First-principles data

| crystal | space group | method | C33 [GPa] | C44 [GPa] | ν$_H$ | polycrystalline longitudinal elastic wave velocity v$_l$ [km s⁻¹] | polycrystalline transverse sound velocity [km s⁻¹] | elastic Debye temperature θ$_D$ [K] |
|---|---|---|---|---|---|---|---|---|
| Bi$_2$IrSc$_4$ | I4/mcm, tetragonal | GGA-PBEsol | 135.5 | 21.20 | 0.294 | 3.611 | 1.951 | 226.0 |